Simulation summary

* (10-10)-oriented Sc2VN3 surface (No. 164), t_film = 10.5 Å: PBE work function Φ 2.82 eV